1. ZnCdCaO$_3$ (P3m1, #156): HSE06@PBE theoretical band gap 1.95 eV
2. In$_2$PSb (P3m1, #156), under 1 GPa: MS2 theoretical band gap 0.00 eV